Calculated properties

With transition-state theory on rev-vdW-DF2//r2SCAN+rVV10, we obtain for the etch step *AlH + *H → AlH2(g) (the Al is an adatom, and takes H from the terrace) on Al(111) with 0.9 H/nm² on the terrace (1.10 nm² cell) (remark: not checked against measurements; the products lie above the transition state; the saddle may be that of another motion) a log10 of the rate constant of crossing the barrier in s⁻¹ (from the start of the path, 25 °C) of 11.7. Calculations on the reaction H* + H* → H2(g) (recombinative desorption) at neighbouring atoms of two dimers in one row (Si-H and Si-H) on H-covered Si0.5Ge0.5(001)-2×1, strained to the lattice of Si (−2.0%) (2.36 nm² cell) with transition-state theory on rev-vdW-DF2//r2SCAN+rVV10 (remark: r2SCAN+rVV10 missed its lab check on barriers; one random arrangement of the alloy) yield a log10 of the rate constant of crossing the barrier in s⁻¹ (400 °C) of -1.4, a log10 of the rate constant of crossing the barrier in s⁻¹ (600 °C) of 2.3, a log10 of the rate constant of crossing the barrier in s⁻¹ (800 °C) of 4.6 and a log10 of the rate constant of crossing the barrier in s⁻¹ (1000 °C) of 6.1. Calculations on the reaction SiH4(g) → SiH3* + H* (dissociative adsorption) at the two atoms of one dimer (bare Si and bare Si) on clean Si(001) 2×1 (2.36 nm² cell) with transition-state theory on HSE06-D3(BJ)//r2SCAN+rVV10 (remark: r2SCAN+rVV10 missed its lab check on barriers) yield a log10 of the rate constant of crossing the barrier in s⁻¹ (from the adsorbed state, 800 °C) of 10.8 and a log10 of the rate constant of crossing the barrier in s⁻¹ (from the adsorbed state, 1000 °C) of 11.0. Calculations on the ligand transfer F* + BCl3 → Cl* + BFCl2, which hands Cl to a top Y atom (originally bonded to 8 F) on YF3(010) slab (1.66 nm² cell) with transition-state theory on ωB97M-V//r2SCAN+rVV10 (remark: r2SCAN+rVV10 missed its lab check on barriers; a lower path may exist; the products lie above the transition state; the saddle may be that of another motion) yield a log10 of the rate constant of crossing the barrier in s⁻¹ (from the adsorbed state, 150 °C) of 9.0, a log10 of the rate constant of crossing the barrier in s⁻¹ (from the adsorbed state, 250 °C) of 9.7 and a log10 of the rate constant of crossing the barrier in s⁻¹ (from the adsorbed state, 350 °C) of 10.1. Calculations on the reaction O-Si(SiCl3)Cl2* + H2O → O-Si(SiCl3)Cl(OH)* + HCl (co-reactant's ligand exchange; following O-H* + Si2Cl6 → O-Si(SiCl3)Cl2* + HCl; the grafted Si is bonded to one O of the surface; SiCl3 = trichlorosilyl) on OH-terminated α-cristobalite SiO2(101), 4.9 single SiOH/nm² (1.63 nm² cell) with transition-state theory on HSE06-D3(BJ)//r2SCAN+rVV10 (remark: r2SCAN+rVV10 missed its lab check on barriers) yield a log10 of the rate constant of crossing the barrier in s⁻¹ (from the adsorbed state, 300 °C) of 7.4 and a log10 of the rate constant of crossing the barrier in s⁻¹ (from the adsorbed state, 400 °C) of 8.1. With transition-state theory on rev-vdW-DF2//r2SCAN+rVV10, we obtain for the reaction O-H* + HfI4 → O-HfI3* + HI (first ligand exchange) on hydroxylated monoclinic HfO2(-111) with 2.3 terminal and 2.3 bridging OH/nm² (1.31 nm² cell) (remark: r2SCAN+rVV10 missed its lab check on barriers; a higher saddle may lie on the way; a lower path may exist; other bonds change too; the products lie above the transition state) a log10 of the rate constant of crossing the barrier in s⁻¹ (from the adsorbed state, 100 °C) of 1.8, a log10 of the rate constant of crossing the barrier in s⁻¹ (from the adsorbed state, 200 °C) of 4.1, a log10 of the rate constant of crossing the barrier in s⁻¹ (from the adsorbed state, 300 °C) of 5.7 and a log10 of the rate constant of crossing the barrier in s⁻¹ (from the adsorbed state, 400 °C) of 6.8. With transition-state theory on r2SCAN+rVV10, we obtain for the etch step *TaCl3 + *Cl → TaCl4(g) (the Ta is an adatom, and takes Cl from the terrace) on Ta(110) with 0.8 Cl/nm² on the terrace (1.23 nm² cell) (remark: not checked against measurements; a higher saddle may lie on the way; its electronic state is in doubt; the products lie above the transition state) a log10 of the rate constant of crossing the barrier in s⁻¹ (25 °C) of -0.6, a log10 of the rate constant of crossing the barrier in s⁻¹ (250 °C) of 5.2 and a log10 of the rate constant of crossing the barrier in s⁻¹ (600 °C) of 8.3. Calculations on the etch step HF(g) → F (on 1 Al) + H (on 1 O) (HF splitting its H-F bond, starting over Al and O) on a-Al2O3 with 7.2 F atoms/nm² (1.11 nm² cell) with transition-state theory on r2SCAN+rVV10 (remark: not checked against measurements; one patch of a glass that a learned potential made; the surface is metastable, as it has a lower form) yield a log10 of the rate constant of crossing the barrier in s⁻¹ (from the adsorbed state, 25 °C) of 6.8, a log10 of the rate constant of crossing the barrier in s⁻¹ (from the adsorbed state, 250 °C) of 9.5 and a log10 of the rate constant of crossing the barrier in s⁻¹ (from the adsorbed state, 600 °C) of 11.0. With transition-state theory on r2SCAN+rVV10, we obtain for the reaction O-H* + MoO2Cl2 → O-MoO2Cl* + HCl (first ligand exchange) on AlN(10-10) surface terminated by one OH per top-layer Al and one H per top-layer N (0.93 nm² cell) (remark: this method missed its lab check on barriers; the products lie above the transition state) a log10 of the rate constant of crossing the barrier in s⁻¹ (from the adsorbed state, 100 °C) of 2.1, a log10 of the rate constant of crossing the barrier in s⁻¹ (from the adsorbed state, 200 °C) of 4.5, a log10 of the rate constant of crossing the barrier in s⁻¹ (from the adsorbed state, 300 °C) of 6.0 and a log10 of the rate constant of crossing the barrier in s⁻¹ (from the adsorbed state, 400 °C) of 7.1. With transition-state theory on RPBE//r2SCAN+rVV10, we obtain for the reaction N-Hf(NEtMe)3* + N2H4 → N-Hf(NEtMe)2(NHNH2)* + HNEtMe (co-reactant's ligand exchange; following N-H* + Hf(NEtMe)4 → N-Hf(NEtMe)3* + HNEtMe; the grafted Hf is bonded to one NH and one NH2 of the surface) on β-Si3N4(0001) with 6.0 NH2 and 6.0 NH per nm² (1.50 nm² cell) (remark: r2SCAN+rVV10 missed its lab check on barriers; a higher saddle may lie on the way) a log10 of the rate constant of crossing the barrier in s⁻¹ (from the adsorbed state, 100 °C) of -2.6, a log10 of the rate constant of crossing the barrier in s⁻¹ (from the adsorbed state, 200 °C) of 0.8, a log10 of the rate constant of crossing the barrier in s⁻¹ (from the adsorbed state, 300 °C) of 2.9 and a log10 of the rate constant of crossing the barrier in s⁻¹ (from the adsorbed state, 400 °C) of 4.5. Calculations on the reaction Cl* + H* → HCl(g) (recombinative desorption) at neighbouring atoms of two dimers in one row (Si-Cl and Si-H) on H-precovered Si(001)-(2×1), reaction site excepted, with one P atom in the subsurface directly under the site (2.36 nm² cell) with transition-state theory on rev-vdW-DF2//r2SCAN+rVV10 (remark: r2SCAN+rVV10 missed its lab check on barriers; the products lie above the transition state) yield a log10 of the rate constant of crossing the barrier in s⁻¹ (400 °C) of -0.1, a log10 of the rate constant of crossing the barrier in s⁻¹ (600 °C) of 3.0, a log10 of the rate constant of crossing the barrier in s⁻¹ (800 °C) of 5.0 and a log10 of the rate constant of crossing the barrier in s⁻¹ (1000 °C) of 6.3. With transition-state theory on rev-vdW-DF2//r2SCAN+rVV10, we obtain for the etch step *In + *PH + HF(g) + H2O(g) → *In-F + *PH-H + H2O(g) (HF splitting its H-F bond over In and PH, with H2O as the proton's relay) on InP(100)-(2×2), ending in P dimers with one H each (1.39 nm² cell) (remark: not checked against measurements) a log10 of the rate constant of crossing the barrier in s⁻¹ (from the adsorbed state, 25 °C) of 0.7, a log10 of the rate constant of crossing the barrier in s⁻¹ (from the adsorbed state, 250 °C) of 5.3 and a log10 of the rate constant of crossing the barrier in s⁻¹ (from the adsorbed state, 600 °C) of 7.8. With transition-state theory on r2SCAN+rVV10, we obtain for the reaction O-H* + ZnCl2 → O-ZnCl* + HCl (first ligand exchange) on hydroxylated rutile SnO2(110) (4.7 terminal OH nm⁻², 4.7 bridging OH nm⁻²) (1.29 nm² cell) (remark: this method missed its lab check on barriers; a higher saddle may lie on the way; sensitive to the slab's thickness; the products lie above the transition state) a log10 of the rate constant of crossing the barrier in s⁻¹ (from the adsorbed state, 100 °C) of -2.1, a log10 of the rate constant of crossing the barrier in s⁻¹ (from the adsorbed state, 200 °C) of 1.0, a log10 of the rate constant of crossing the barrier in s⁻¹ (from the adsorbed state, 300 °C) of 3.0 and a log10 of the rate constant of crossing the barrier in s⁻¹ (from the adsorbed state, 400 °C) of 4.4. Calculations on the etch step *IrO + *O → IrO2(g) (the Ir is an adatom, and takes O from the terrace) on Ir(111) with 3.9 O/nm² on the terrace (1.02 nm² cell) with transition-state theory on RPBE//r2SCAN+rVV10 (remark: not checked against measurements; a higher saddle may lie on the way; the products lie above the transition state) yield a log10 of the rate constant of crossing the barrier in s⁻¹ (25 °C) of 0.9, a log10 of the rate constant of crossing the barrier in s⁻¹ (250 °C) of 6.1 and a log10 of the rate constant of crossing the barrier in s⁻¹ (600 °C) of 8.9. With transition-state theory on rev-vdW-DF2//r2SCAN+rVV10, we obtain for the etch step *WF3 + *F → WF4(g) (the W is an adatom, and takes F from the terrace) on W(110) with 0.9 F per nm² on its terrace (1.13 nm² cell) (remark: not checked against measurements; the products lie above the transition state) a log10 of the rate constant of crossing the barrier in s⁻¹ (25 °C) of -3.4, a log10 of the rate constant of crossing the barrier in s⁻¹ (250 °C) of 3.7 and a log10 of the rate constant of crossing the barrier in s⁻¹ (600 °C) of 7.4. Calculations on the reaction Cl* + H* → HCl(g) (recombinative desorption) at the two atoms of one dimer (Si-Cl and C-H) on otherwise uncovered silicon (001) surface with 2×1 periodicity (2.36 nm² cell) with transition-state theory on r2SCAN+rVV10 (remark: this method missed its lab check on barriers; the products lie above the transition state) yield a log10 of the rate constant of crossing the barrier in s⁻¹ (400 °C) of -7.6, a log10 of the rate constant of crossing the barrier in s⁻¹ (600 °C) of -2.6, a log10 of the rate constant of crossing the barrier in s⁻¹ (800 °C) of 0.5 and a log10 of the rate constant of crossing the barrier in s⁻¹ (1000 °C) of 2.6.